Simulation summary

| Compound | Space group | Case | Method | Remark | ΔEf [eV] |
|---|---|---|---|---|---|
| Ta2Be17 | R-3m, rhombohedral | neutral B_i, in the beryllium-rich limit, using a cell of 38 atoms | TM | doubtful: it includes the strain energy of another functional's geometry | 1.75 |